DFT results

When the product complex of the gas-phase ligand exchange IrH3F3 + AlH3 → IrH4F2 + AlH2F (quartet) is calculated with PW6B95-D3(BJ)//ωB97X-D3(BJ) (remark: not checked against measurements; a species has a lower, rearranged form; strong spin-orbit coupling is left out; a species is a high-lying quartet, not what would really form), the enthalpy change from the free reactants at 298 K is -446.3 kJ/mol.

We ran PBE0-D3(BJ)//ωB97X-D3(BJ) on an intermediate of the gas-phase silylation Ir(acac)(cod) + SiH2Cl2 → Ir(SiHCl2)(cod) + Hacac (singlet, whose only reacting bonds are the old Ir-O and the new Ir-Si; Hacac: acetylacetone (enol), acac: acetylacetonate, cod: 1,5-cyclooctadiene) (remark: not checked against measurements) and found that its enthalpy change from the free reactants at 298 K is -74.6 kJ/mol.

When the product complex for the gas-phase ligand-exchange reaction GaF3 + SiCl(CH3)3 → GaClF2 + SiF(CH3)3 (multiplicity = 1) is calculated with r2SCAN-D4//ωB97X-D3(BJ) (remark: not checked against measurements), the enthalpy change from the free reactants at 298 K is -157.6 kJ/mol.

When the product complex of the gas-phase protolysis Mo((CH3)3CN)2(N(CH3)2)2 + CH3OH → Mo((CH3)3CN)2(N(CH3)2)(CH3O) + HN(CH3)2 (singlet) is calculated with r2SCAN-D4//ωB97X-D3(BJ) (remark: not checked against measurements), the enthalpy change from the free reactants at 298 K is -64.7 kJ/mol.

We ran r2SCAN-D4//ωB97X-D3(BJ) on the product complex for the gas-phase ligand-exchange reaction AlF3 + BBr3 → AlBrF2 + BBr2F (multiplicity = 1) (remark: not checked against measurements) and found that its enthalpy change from the free reactants at 298 K is -127.9 kJ/mol.

We ran PBE0-D3(BJ)//ωB97X-D3(BJ) on the reactant complex of the gas-phase ligand exchange NiH(tmeda)Cl + AlH3 → NiH2(tmeda) + AlH2Cl (triplet; tmeda: tetramethylethylenediamine) (remark: not checked against measurements; a ground state's spin is unsure) and found that its enthalpy change from the free reactants at 298 K is -159.8 kJ/mol.

We ran PW6B95-D3(BJ)//ωB97X-D3(BJ) on the reactant complex of the gas-phase oxidative addition IrCp + HI → IrHCpI (spin triplet) (remark: not checked against measurements; strong spin-orbit coupling is left out) and found that its enthalpy change from the free reactants at 298 K is -124.6 kJ/mol.

We ran PW6B95-D3(BJ)//ωB97X-D3(BJ) on the product complex of the gas-phase protolysis RuCp2 + CH3CH2OH → Ru(CH3CH2O)Cp + CpH (singlet) (remark: not checked against measurements) and found that its enthalpy change from the free reactants at 298 K is 147.1 kJ/mol.